Computed values

Compound, Space group, Theory, Result
Tl3ThF7, Cmcm, DFT-r2SCAN, average QTAIM atomic volume of Tl 27.8 Å³; average QTAIM atomic volume of Th 16.2 Å³; average QTAIM atomic volume of F 13.8 Å³
AuCu3-type TmTl3, -, DFT-r2SCAN, average QTAIM atomic volume of Tm 18.2 Å³; average QTAIM atomic volume of Tl 28.4 Å³
BiZr2Se6, C2/m, r2SCAN+rVV10, average QTAIM atomic volume of Zr 13.4 Å³; average QTAIM atomic volume of Bi 22.5 Å³; average QTAIM atomic volume of Se 32.1 Å³
C4H8N2O2S, P-1, r2SCAN+rVV10, average QTAIM atomic volume of C 9.3 Å³; average QTAIM atomic volume of H 5.4 Å³; average QTAIM atomic volume of O 15.2 Å³; average QTAIM atomic volume of N 9.8 Å³; average QTAIM atomic volume of S 24.9 Å³
Ba3As2, P-3m1, r2SCAN+rVV10, average QTAIM atomic volume of Ba 30.7 Å³; average QTAIM atomic volume of As 47.5 Å³
CaNiCuGa, R3m, DFT-r2SCAN, average QTAIM atomic volume of Ca 15.1 Å³; average QTAIM atomic volume of Ni 19.2 Å³; average QTAIM atomic volume of Cu 18.8 Å³; average QTAIM atomic volume of Ga 20.3 Å³
Rb2U2TiSe6, C2/m, r2SCAN+rVV10, average QTAIM atomic volume of Rb 29.1 Å³; average QTAIM atomic volume of U 21.3 Å³; average QTAIM atomic volume of Ti 11.6 Å³; average QTAIM atomic volume of Se 36.6 Å³
Ag2GeF6, P21/c, DFT-r2SCAN, average QTAIM atomic volume of Ag 19.4 Å³; average QTAIM atomic volume of Ge 5.4 Å³; average QTAIM atomic volume of F 13.7 Å³
C12H14O7, P21, r2SCAN+rVV10, average QTAIM atomic volume of C 7.5 Å³; average QTAIM atomic volume of H 6.2 Å³; average QTAIM atomic volume of O 14.8 Å³
Rb3CuSi4, Pmmn, DFT-r2SCAN, average QTAIM atomic volume of Rb 31.0 Å³; average QTAIM atomic volume of Cu 20.2 Å³; average QTAIM atomic volume of Si 33.4 Å³
Sc4Pt5Cu, P4/mmm, DFT-r2SCAN, average QTAIM atomic volume of Sc 9.8 Å³; average QTAIM atomic volume of Pt 23.3 Å³; average QTAIM atomic volume of Cu 11.7 Å³
LaPTe, Pnma, r2SCAN+rVV10, average QTAIM atomic volume of La 21.5 Å³; average QTAIM atomic volume of P 24.2 Å³; average QTAIM atomic volume of Te 36.2 Å³
Y4N2S3, Pnnm, DFT-r2SCAN, average QTAIM atomic volume of Y 14.7 Å³; average QTAIM atomic volume of N 17.3 Å³; average QTAIM atomic volume of S 30.0 Å³
ε-Fe5Al8, -, DFT-r2SCAN, average QTAIM atomic volume of Fe 17.8 Å³; average QTAIM atomic volume of Al 10.3 Å³
C7H15BrN2O, P21, r2SCAN+rVV10, average QTAIM atomic volume of C 8.6 Å³; average QTAIM atomic volume of H 5.9 Å³; average QTAIM atomic volume of O 17.0 Å³; average QTAIM atomic volume of N 16.3 Å³; average QTAIM atomic volume of Br 40.8 Å³
VNiZn, Pmmn, DFT-r2SCAN, average QTAIM atomic volume of V 11.1 Å³; average QTAIM atomic volume of Ni 13.5 Å³; average QTAIM atomic volume of Zn 12.5 Å³